[HSE06 + one-dimensional multiphonon theory] diamond cubic silicon (Fd-3m), point defect W_Si, N↑ − N↓ equivalent to 2 μB at q = 0 and 1 μB at q = -1 (remark: such values missed their lab check badly, and real capture can be far faster): electron capture cross-section σn at 300 K via direct multiphonon emission, defect charge q = 0 before capture = 2.4e-15 cm², electron capture cross-section σn at 150 K via direct multiphonon emission, defect charge q = 0 before capture = 4.1e-15 cm², electron capture cross-section σn at 450 K via direct multiphonon emission, defect charge q = 0 before capture = 1.7e-15 cm², Cn (300 K, direct multiphonon capture, defect charge q = 0 before capture) = 5e-08 cm³/s, activation energy of the electron capture cross-section near 300 K, charge state 0 = -0.02 eV
[PBEsol] HfO2 in the orthorhombic Pbcn structure with 6.25% Sc and 6.25% Nb substitution on the cation sublattice, cell and ions relaxed to zero stress, single Hf28Sc2Nb2O64 SQS cell (remark: not checked against measurements): min(apc, bpc, cpc) = 4.891 Å, second-longest pseudocubic lattice parameter = 5.189 Å, long-axis lattice parameter of the pseudocubic cell = 5.711 Å
[BEEF-vdW on rev-vdW-DF2 geometries] bare wurtzite ZnO(10-10), ordered monolayer of the phosphonic acid C8H19O3P (R-PO(OH)2 → RPO3H* + H*, R = octyl, H* on a surface anion), surface density 2.98 molecules per nm², 1 in each cell (remark: this kind of calculation missed its lab check; such changes were mostly too negative): WF shift vs. uncoated substrate (flat-band vacuum-level step) = -0.49 eV
[LAK on r²SCAN geometries] amorphous InGaZnO4 with a low mass density of 4.75 g cm⁻³, O atom (bonded to 1 In, 1 Ga and 1 Zn; 3.88 Å from the defect) at an O vacancy (charge +2; the missing O was bonded to 2 In and 1 Ga; nearest metals In at 2.2 Å, Ga at 2.3 Å, Zn at 2.8 Å and In at 3.3 Å) (remark: such values missed their lab check; a learned potential made the glass; includes a lasting rearrangement of the glass): C_Q (e²qQ/h) of ¹⁷O = 3.96 MHz
[r²SCAN] interstitially O-doped Σ3 (111)[1-10] symmetric tilt GB in bcc Mo, coverage of 1 O per 0.17 nm² of grain boundary, strained in tension perpendicular to the boundary at 0 K without Poisson contraction, 30-site bicrystal supercell with a smallest lateral dimension of 4.5 Å and boundaries separated by 14 Å (remark: not checked against measurements): relative change in theoretical tensile strength from the clean GB = -43.8 %
[r²SCAN+rVV10] hydroxylated m-HfO2(-111) (2.3 nm⁻² terminal OH, 2.3 nm⁻² bridging OH) with 3.1 nm⁻² adsorbed HF, surface area of 1.31 nm² per cell (remark: from a provisional projection): initial-state average ICOHP of the back bonds to Hf left unbroken, for surface O that gains 1 added H neighbours = -4.49 eV, post-modification mean ICOHP of surviving back bonds to Hf at surface O bonded to 1 added H = -3.09 eV
[RPBE] a single Mo adatom on Co(0001) with Pd in a quarter of its top layer (remark: the same calculation in r2SCAN+rVV10 missed its lab check on metal adatoms; functionals disagree on its spin; the added element's arrangement is assumed): ΔE_ads from the free atom (negative = exothermic) = -3.560 eV
[optB88-vdW//r²SCAN+rVV10] TiN (100), bare, reaction HfCl4 → HfCl3* + Cl* at a full inhibitor layer of butylphosphonic acid (bound by BuPO3H2 → PC4H10O3* + ½ H2; 5.6 per nm²), A = 1.78 nm² per cell (remark: not checked against measurements; from a constrained structure, not a true saddle; its electronic state is in doubt): activation energy from the adsorbed state = 7.85 eV
[RPBE] BH3 on 1 ML fcc-site H preadsorbed on Ru(0001), associative (non-dissociative) adsorption at 0.99 nm⁻² (remark: a bond of the surface opens): min. d(H–Ru), adsorbate H to surface Ru = 1.73 Å
[r²SCAN] zinc-blende aluminum arsenide, point defect Hf_Al: no. of unpaired e⁻ (charge +1) = 0.0, no. of unpaired e⁻ (charge 0) = 1
[r²SCAN] alpha-quartz SiO2 (P3221), S on O's site next to interstitial H, charge -1, C1 symmetry, local vibrational mode: the only one, mainly a stretch of Si-H: deuterium isotopic shift Δν in the harmonic approximation (D substituted for the defect H) = -632.6 cm-1, ratio of harmonic wavenumbers before and after replacing the H atom in the defect with deuterium = 1.395, change in harmonic wavenumber when one silicon-28 atom 1.48 Å from the defect's hydrogen is replaced by silicon-30 = -1.7 cm-1
[optB88-vdW//rev-vdW-DF2] O-transfer step from adsorbed WOF4 to the W(110) surface, WOF4* → WF4* + O* (remark: the same calculation in rev-vdW-DF2 missed its lab check): reaction barrier measured from the adsorbed reactant = 0.15 eV, TS energy vs. gas-phase reactant = -2.75 eV
[r²SCAN + transition-state theory] interstitial H in amorphous In2O3, mean over sites (remark: a learned potential made the glass; not checked against measurements): log10 of the proton hop rate (s⁻¹) to another O, lowest-barrier hop, charge state +1, 100 °C = 6.9, log10 of the proton hop rate (s⁻¹) to another O, lowest-barrier hop, charge state +1, 250 °C = 8.6, log10 of the proton hop rate (s⁻¹) to another O, lowest-barrier hop, charge state +1, 400 °C = 9.5
[PBEsol with a finer k-mesh on r²SCAN+rVV10 geometries] short-circuited CoAl(001)/AlN(0001)/CoAl(001) capacitor with a wurtzite film and Al-terminated electrodes, 8-cation-plane slab, CoAl in the CsCl structure epitaxially strained to the slab, atomically abrupt contacts, no domain walls (remark: the same calculation in r2SCAN+rVV10 missed its lab check; includes any change in the interface's bonding): switching-induced shift of the electron injection barrier (P away from minus toward the electrode) = -1.00 eV
[RPBE on r²SCAN geometries] tantalum disilicide (P6222), point defect Ru_i (remark: not checked against measurements): impurity formation energy of Ru with μ_Ru = E_bulk(Ru) = 2.54 eV
[r²SCAN] amorphous indium-zinc oxide (5:1 In:Zn), In atom (neighbours O at 2.14, 2.16, 2.17, 2.25, 2.25 and 2.29 Å; nearest metal In at 3.08 Å; 2.72 Å from the defect) at interstitial H (charge +1; as a hydroxyl; nearest metals In at 2.6 Å, In at 2.7 Å, In at 2.7 Å, In at 2.8 Å and In at 3.0 Å) (remark: such values missed their lab check, which had only other elements; a learned potential made the glass): C_Q (e²qQ/h) of ¹¹⁵In = 132 MHz, quadrupolar asymmetry parameter ηQ = 0.77